Ag2GeS3 (Cmc21), -3.6% uniaxial strain along [010]
functional: HSE06
longest Ag bond length in the first coordination shell: 2.597 angstrom
average transverse strain: 1.337 %

CdHg3Zn3S7 (No. 160)
functional: HSE06
calculated band-gap energy: 1.28 eV